| crystal | system | method | remark | result |
|---|---|---|---|---|
| adsorbate-free Ir(111) surface | ordered monolayer of the phosphonic acid C11H23O3P (R-PO(OH)2 → RPO3H* + ½ H2, R = undec-10-enyl), 3.93 × 10¹⁴ molecules/cm², 1 per cell | r²SCAN+rVV10 on rev-vdW-DF2 geometries | not checked against measurements; a thicker slab probably binds a little more strongly | average reaction energy per adsorbate (uncoated surface and gas as reference, negative = favourable) -2.32 eV |
| adsorbate-free Pt(111) surface | ordered monolayer of the thiol C11H25NS (R-SH → RS* + ½ H2, R = 11-aminoundecyl), 3.75 × 10¹⁴ molecules/cm², 1 per cell | r²SCAN+rVV10 on rev-vdW-DF2 geometries | not checked against measurements | average reaction energy per adsorbate (uncoated surface and gas as reference, negative = favourable) -2.76 eV; WF of the uncoated surface 5.83 eV |
| adsorbate-free Ni(111) surface | ordered monolayer of the phosphonic acid C11H25O3P (R-PO(OH)2 → RPO3H* + ½ H2, R = undecyl), 3.21 × 10¹⁴ molecules/cm², 1 per cell | rev-vdW-DF2 | not checked against measurements | average reaction energy per adsorbate (uncoated surface and gas as reference, negative = favourable) -2.26 eV; grafting energy per unit area from the vapour onto the ungrafted surface (negative = favourable) -7.3 eV/nm²; WF of the uncoated surface 5.38 eV |
| bare MgO(100) | ordered monolayer of C6H6O (R-OH → RO* + H*, R = phenyl, H* on a surface anion), 4.55 molecules per nm², 2 per cell | r²SCAN+rVV10 on rev-vdW-DF2 geometries | not checked against measurements; protons moved, so the layer isn't quite the equation's product | average reaction energy per adsorbate (uncoated surface and gas as reference, negative = favourable) -1.16 eV |
| adsorbate-free wurtzite-structure ZnO(10-10) | ordered monolayer of the carboxylic acid C11H5F17O2 (R-COOH → RCOO* + H*, R = 1H,1H,2H,2H-perfluorodecyl, H* on a surface anion), 2.98 × 10¹⁴ molecules/cm², 1 per cell | BEEF-vdW on rev-vdW-DF2 geometries | not checked against measurements | average reaction energy per adsorbate (uncoated surface and gas as reference, negative = favourable) -3.05 eV |